At the PBEsol on HSE06 geometries level, a B_C center in 3C-SiC (3C polytype, charge 0, spin 1/2, about C1 symmetry, nucleus: Si with 3 C at 1.87 to 1.88 Å and 1 B at 2.02 Å, 2.02 Å from the atom with the most spin) (remark: the isotropic part lacks core polarization) shows an isotropic hyperfine constant a(²⁹Si) of -38.9 MHz and an axial component b of the ²⁹Si hyperfine tensor (A∥ = a + 2b) of -18.4 MHz.

At the HSE06 level, the V_Si-S_Si complex in Si (charge -1, spin 1/2, about Cs symmetry, nucleus: Si with 4 Si at 2.36 to 2.38 Å, 6.24 Å from the atom with the most spin, mean of 2 alike) (remark: sensitive to the k-mesh; rough, as it's sensitive to the k-mesh; the isotropic part lacks core polarization) shows an isotropic hyperfine constant a(²⁹Si) of -14.5 MHz and an axial component b of the ²⁹Si hyperfine tensor (A∥ = a + 2b) of -1.92 MHz.

At the r²SCAN on HSE06 geometries level, Ga on Si's site in α-quartz SiO2 in P3221 (charge 0, spin 1/2, about C1 symmetry, nucleus: Si with 4 O at 1.60 to 1.62 Å, 4.06 Å from the atom with the most spin) (remark: HSE06, which gave the structure, may spread the hole too far; the isotropic part lacks core polarization) shows an isotropic hyperfine constant a(²⁹Si) of 5.48 MHz and an axial component b of the ²⁹Si hyperfine tensor (A∥ = a + 2b) of -0.44 MHz.